compound	case	functional	remark	zero-point energy correction to the transition-state energy relative to the free gas and the empty glass [eV]
amorphous Si2N2O	reaction Si-N + H2O → Si-OH + H-N of one molecule with one Si-N bond, at one 1.87 Å bond picked for a low product, with the attacked Si bonded to 1 O and 3 N, and the leaving N to 3 Si at angles of 89° and 153° to the bond	r2SCAN+rVV10	a learned potential made the glass; the highest of 2 saddles; a higher saddle may lie on the way	0.04
amorphous Si3N4	reaction Si-N + H2 → Si-H + H-N of one molecule with one Si-N bond, at one 1.79 Å bond picked for a low transition state, with the attacked Si bonded to 4 N, and the leaving N to 3 Si at angles of 108° and 123° to the bond	r2SCAN+rVV10	a learned potential made the glass; other bonds change too	0.16